First-principles data

When a surface Rh atom (bonded to 9 Rh, and to Al of the adsorbate; level with the adsorbate-free surface's top heavy atom) beside reacted AlHMe2 (split into C2H6Al (on Rh) and H (on Rh)) on adsorbate-free Rh (111) facet (adsorbed at a surface density of 1.01 × 10¹⁴ per cm²) is calculated with r2SCAN ΔSCF on r2SCAN+rVV10 geometries (remark: its lab check passed, but had no case like this; other products may be lower), the Rh 3d5/2 binding energy (referenced to the Fermi level, calibrated to one measured line) is 306.85 eV, the ΔE$_B$(Rh 3d5/2) relative to the substrate line is -0.37 eV, the Rh 3d5/2 XPS shift due to initial-state effects, measured from the substrate's own peak is -0.52 eV and the final-state term of ΔE$_B$(Rh 3d5/2) relative to the substrate peak is 0.15 eV.